DFT results

transition-state theory on r²SCAN+rVV10 predicts that the reaction [C2H5O]* + HfCl4 → Cl* + [C2H5O]HfCl3 at a full inhibitor layer of ethanol (bound by EtOH → C2H5O* + ½ H2; 4.7 per nm²) on pristine Cu(111) (1.48 nm² cell, gas at 10 Pa) (remark: not checked against measurements; a lower path may exist; from a constrained structure, not a true saddle; the top may be a constrained point on the way into the layer; with estimated vibrations) has a log10(r_net / s⁻¹) per site at 150 °C, competing reactions neglected of 0.2, a log10(r_net / s⁻¹) per site at 250 °C, competing reactions neglected of 0.3 and a log10(r_net / s⁻¹) per site at 350 °C, competing reactions neglected of 0.4. transition-state theory on rev-vdW-DF2//r²SCAN+rVV10 predicts that the reaction O-H* + Mo(MeCp)(CO)2(NO) → O-Mo(CO)2(NO)* + MeCpH (Mo(MeCp)(CO)2(NO) = dicarbonyl(methylcyclopentadienyl)(nitrosyl)molybdenum) on hydroxylated monoclinic ZrO₂(1̄11) with 4.5 bridging OH nm⁻² (1.33 nm² cell, gas at 10 Pa) (remark: this method missed its lab check on sticking probabilities; with estimated vibrations) has a log10(r_net / s⁻¹) per site at 150 °C, competing reactions neglected of -3.9, a log10(r_net / s⁻¹) per site at 250 °C, competing reactions neglected of -3.5, a log10(r_net / s⁻¹) per site at 350 °C, competing reactions neglected of -3.2 and a log10(r_net / s⁻¹) per site at 450 °C, competing reactions neglected of -3.0. transition-state theory on HSE06-D3(BJ)//r²SCAN+rVV10 predicts that the reaction CF3C2H4SH → C3H4F3S* + H* (by S-H scission) on amorphous HfO₂ with 6.7 OH/nm² (1.19 nm² cell, gas at 10 Pa) (remark: r2SCAN+rVV10 missed its lab check on sticking probabilities; one patch of a glass that a learned potential made; the product can fall back, so it assumes a further step that takes 1 s; the product is barely a minimum; with estimated vibrations) has a log10(r_net / s⁻¹) per site at 150 °C, competing reactions neglected of -1.7, a log10(r_net / s⁻¹) per site at 250 °C, competing reactions neglected of -4.1, a log10(r_net / s⁻¹) per site at 350 °C, competing reactions neglected of -5.7 and a log10(r_net / s⁻¹) per site at 450 °C, competing reactions neglected of -6.8. transition-state theory on ωB97M-V//r²SCAN+rVV10 gives the reaction O-H* + GeH4 → O-GeH3* + H2 on amorphous SiO₂ after drying, with exposed, strained Si and a free OH coverage of 1.4 per nm² (1.45 nm² cell, gas at 10 Pa) (remark: r2SCAN+rVV10 missed its lab check on sticking probabilities; one patch of a glass that a learned potential made; the slab has a lower form; with estimated vibrations) a log10(r_net / s⁻¹) per site at 150 °C, competing reactions neglected of -19.1, a log10(r_net / s⁻¹) per site at 250 °C, competing reactions neglected of -15.3, a log10(r_net / s⁻¹) per site at 350 °C, competing reactions neglected of -12.6 and a log10(r_net / s⁻¹) per site at 450 °C, competing reactions neglected of -10.7. transition-state theory on optB88-vdW//r²SCAN+rVV10 gives the reaction HfCp(NMe2)3 → C11H22HfN3* + H* (by C-H scission; HfCp(NMe2)3 = (cyclopentadienyl)tris(dimethylamido)hafnium) at a full inhibitor layer of methanesulfonic acid (bound by MeSO3H → CH3SO3* + ½ H2; 5.7 per nm²) on bare Ru(0001) (1.57 nm² cell, gas at 10 Pa) (remark: not checked against measurements; a higher saddle may lie on the way; a product has no bond to the surface, and might desorb; an inhibitor lifts off the surface, over an unknown barrier; assumes that the H is carried off; includes a rearrangement of the surface; the inhibitors move aside, over an unknown barrier; with estimated vibrations) a log10(r_net / s⁻¹) per site at 150 °C, competing reactions neglected of -7.3, a log10(r_net / s⁻¹) per site at 250 °C, competing reactions neglected of -7.2 and a log10(r_net / s⁻¹) per site at 350 °C, competing reactions neglected of -7.1. transition-state theory on optB88-vdW//r²SCAN+rVV10 predicts that the reaction [C2H3O2]* + Mo(CO)6 → [C2H3O2]Mo(CO)5* + CO at a full inhibitor layer of acetic acid (bound by AcOH → C2H3O2* + ½ H2; 7.4 per nm²) on pristine W(110) (1.48 nm² cell, gas at 10 Pa) (remark: not checked against measurements; with estimated vibrations) has a log10(r_net / s⁻¹) per site at 150 °C, competing reactions neglected of -12.5, a log10(r_net / s⁻¹) per site at 250 °C, competing reactions neglected of -10.6 and a log10(r_net / s⁻¹) per site at 350 °C, competing reactions neglected of -9.3. transition-state theory on optB88-vdW//r²SCAN+rVV10 predicts that the reaction Mo(NtBu)2(NMe2)2 → Mo(NtBu)2(NMe2)* + NMe2* (Mo(NtBu)2(NMe2)2 = bis(tert-butylimido)bis(dimethylamido)molybdenum) at a full inhibitor layer of butanethiol (bound by BuSH → C4H9S* + ½ H2; 5.9 per nm²), less one molecule per cell, on bare Mo(110) (1.54 nm² cell, gas at 10 Pa) (remark: not checked against measurements; a structure isn't fully relaxed; a surface atom is drawn up, over an unknown barrier; from a constrained structure, not a true saddle; its electronic state is in doubt; the final products' energy is unknown; with estimated vibrations) has a log10(r_net / s⁻¹) per site at 150 °C, competing reactions neglected of -67.4, a log10(r_net / s⁻¹) per site at 250 °C, competing reactions neglected of -55.9 and a log10(r_net / s⁻¹) per site at 350 °C, competing reactions neglected of -48.1. transition-state theory on ωB97M-V//r²SCAN+rVV10 gives the reaction [C2H5S2]* + MoO2Cl2 → Cl* + [C2H5S2]MoO2Cl at a full inhibitor layer of 1,2-ethanedithiol (bound by ethanedithiol + OH* → C2H5S2* + H2O; 2.7 per nm²) on amorphous Al2O3 with 7.2 OH per nm² (1.11 nm² cell, gas at 10 Pa) (remark: not checked against measurements; an unconfirmed saddle; in the adsorbed product the ligand only bridges to the surface; one patch of a glass that a learned potential made; the separated products may be too high; the slab has a lower form; with estimated vibrations) a log10(r_net / s⁻¹) per site at 250 °C, competing reactions neglected of 3.2, a log10(r_net / s⁻¹) per site at 400 °C, competing reactions neglected of 2.1 and a log10(r_net / s⁻¹) per site at 550 °C, competing reactions neglected of 1.5. transition-state theory on optB88-vdW//r²SCAN+rVV10 predicts that the reaction [C11H19O2]* + RuO4 → [C11H19O2]O2RuO2* at a full inhibitor layer of 2,2,6,6-tetramethyl-3,5-heptanedione (enol) (bound by Hthd + NH2* → C11H19O2* + NH3; 1.7 per nm²), less one molecule per cell, on amorphous Si₃N₄ surface with 4.3 NH₂ nm⁻² and 4.3 NH nm⁻² (1.16 nm² cell, gas at 10 Pa) (remark: not checked against measurements; its edge-sharing tetrahedra may be unusually reactive; one patch of a glass that a learned potential made; the product can fall back, so it assumes a further step that takes 1 s; the reference layer relaxed to a lower form; the slab has a lower form; with estimated vibrations) has a log10(r_net / s⁻¹) per site at 150 °C, competing reactions neglected of 2.0, a log10(r_net / s⁻¹) per site at 250 °C, competing reactions neglected of -0.8 and a log10(r_net / s⁻¹) per site at 350 °C, competing reactions neglected of -2.7. transition-state theory on HSE06-D3(BJ)//r²SCAN+rVV10 predicts that the reaction O-H* + HfCl4 → O-HfCl3* + HCl at a full inhibitor layer of bis(dimethylamino)dimethylsilane (bound by SiMe2(NMe2)2 + H* → SiC4H12N* + C2H7N; 3.1 per nm²) on amorphous Ta2O5 with 4.7 OH per nm² (1.27 nm² cell, gas at 10 Pa) (remark: not checked against measurements; an unconfirmed saddle; one patch of a glass that a learned potential made; the separated products may be too high; the slab has a lower form; with estimated vibrations) has a log10(r_net / s⁻¹) per site at 150 °C, competing reactions neglected of -10.7, a log10(r_net / s⁻¹) per site at 250 °C, competing reactions neglected of -9.0 and a log10(r_net / s⁻¹) per site at 350 °C, competing reactions neglected of -7.9. transition-state theory on r²SCAN+rVV10 gives the reaction Mo(cht)(CO)3 → Mo(cht)(CO)2* + CO (Mo(cht)(CO)3 = tricarbonyl(cycloheptatriene)molybdenum) on 2×1-reconstructed Si(100) with both atoms of each dimer terminated by one H apiece (1.18 nm² cell, gas at 10 Pa) (remark: this method missed its lab check on sticking probabilities; with estimated vibrations) a log10(r_net / s⁻¹) per site at 150 °C, competing reactions neglected of -13.9, a log10(r_net / s⁻¹) per site at 250 °C, competing reactions neglected of -11.4, a log10(r_net / s⁻¹) per site at 350 °C, competing reactions neglected of -9.7 and a log10(r_net / s⁻¹) per site at 450 °C, competing reactions neglected of -8.4. transition-state theory on optB88-vdW//r²SCAN+rVV10 gives the reaction MoCp2H2 → MoH(C5H5)2* + H* (MoCp2H2 = bis(cyclopentadienyl)dihydridomolybdenum) on amorphous MoO3 with 4.1 OH per nm² (a model of molybdenum's native oxide) (1.46 nm² cell, gas at 10 Pa) (remark: r2SCAN+rVV10 missed its lab check on sticking probabilities; one patch of a glass that a learned potential made; the path was followed in a higher electronic state; the product can fall back, so it assumes a further step that takes 1 s; with estimated vibrations) a log10(r_net / s⁻¹) per site at 150 °C, competing reactions neglected of -10.2, a log10(r_net / s⁻¹) per site at 250 °C, competing reactions neglected of -8.2, a log10(r_net / s⁻¹) per site at 350 °C, competing reactions neglected of -6.9 and a log10(r_net / s⁻¹) per site at 450 °C, competing reactions neglected of -7.3.